Computed values

With r²SCAN+rVV10//rev-vdW-DF2, we obtain for Al(iPr-amd)I2 adsorbed on Al/Cu-terminated θ-CuAl2(101) (iPr-amd: N,N'-diisopropylacetamidinate) (remark: the same calculation in rev-vdW-DF2 missed its lab check on binding energies; some starts fell apart, so it may be short-lived) a harmonic ΔG_ads at 200 °C, 10 Pa of 0.11 eV, a harmonic ΔG_ads at 300 °C, 10 Pa of 0.43 eV and a harmonic ΔG_ads at 400 °C, 10 Pa of 0.76 eV. Calculations on CpH adsorbed on Al/Ru-terminated RuAl(110) with optB88-vdW//rev-vdW-DF2 (remark: the same calculation in rev-vdW-DF2 missed its lab check on binding energies) yield a harmonic ΔG_ads at 200 °C, 10 Pa of -0.58 eV, a harmonic ΔG_ads at 300 °C, 10 Pa of -0.30 eV and a harmonic ΔG_ads at 400 °C, 10 Pa of -0.03 eV. Calculations on cyclo[CH2CH2CH2CH2CH2CH2CHCH]/η2-CuAl(001), Al/Cu termination, axes b < c < a with r²SCAN+rVV10//rev-vdW-DF2 (remark: the same calculation in rev-vdW-DF2 missed its lab check on binding energies) yield a harmonic ΔG_ads at 200 °C, 10 Pa of 0.01 eV, a harmonic ΔG_ads at 300 °C, 10 Pa of 0.30 eV and a harmonic ΔG_ads at 400 °C, 10 Pa of 0.58 eV. With rev-vdW-DF2, we obtain for c-CH2CH2CH2CH2CH2CH2CH2CH2/Rh(100) (remark: this method missed its lab check on binding energies) a harmonic ΔG_ads at 200 °C, 10 Pa of 0.30 eV, a harmonic ΔG_ads at 300 °C, 10 Pa of 0.55 eV and a harmonic ΔG_ads at 400 °C, 10 Pa of 0.80 eV. Calculations on cyclo[CH(CH2CH3)CH2CH2CH2CH2] adsorbed on Al-terminated NiAl(100) with rev-vdW-DF2 (remark: this method missed its lab check on binding energies) yield a harmonic ΔG_ads at 200 °C, 10 Pa of 0.66 eV, a harmonic ΔG_ads at 300 °C, 10 Pa of 0.90 eV and a harmonic ΔG_ads at 400 °C, 10 Pa of 1.15 eV.